When monoclinic Hf3Zr2TiN6 (C2/m) is calculated with DFT-r2SCAN, the average DOS within approximately ±0.4 eV of the Fermi level is 0.327 states/eV per atom. When monoclinic PbGe5 (C2/m) (+1.5% strain applied along the [100] axis) is calculated with LAK, the average DOS within approximately ±0.4 eV of the Fermi level is 0.161 states/eV per atom. We ran DFT-r2SCAN on RuGe2 (Cmce) and found that its average DOS within approximately ±0.4 eV of the Fermi level is 0.552 states/eV per atom. When orthorhombic Cu2CoAuP2 (Pmn2_1) is calculated with r2SCAN+rVV10, the average DOS within approximately ±0.4 eV of the Fermi level is 0.473 states/eV per atom. We ran PBE+D3(BJ) on ZrTiSn2S8 (P2/m) and found that its average DOS within approximately ±0.4 eV of the Fermi level is 0.158 states/eV per atom. We ran DFT-PBE on μ-Nb6Fe7 (R-3m) (+2% biaxial strain in the (0001) plane, other dimensions held) and found that its average DOS within approximately ±0.4 eV of the Fermi level is 1.210 states/eV per atom, its spin polarisation near the Fermi level is -6.59 %, its largest local magnetic moment (spin contribution) is 1.756 Bohr magnetons and its average in-plane normal stress (+ tensile, − compressive) is 8.192 GPa. When HfTi3AlN3 (P-6m2) (+1% uniaxial strain along [11-20]) is calculated with rSCAN, the average DOS within approximately ±0.4 eV of the Fermi level is 0.279 states/eV per atom. We ran BLYP on orthorhombic Ti4Hf4CN7 (Amm2) and found that its average DOS within approximately ±0.4 eV of the Fermi level is 0.350 states/eV per atom.